Simulation summary

rhombohedral Sc$_{3}$RhS$_{6}$ [R$\bar{3}$, no. 148] was studied in r2SCAN, where its electron mass (in the ab plane) equals 1.0 m_e and its electron mass (along c) equals 1.2 m_e.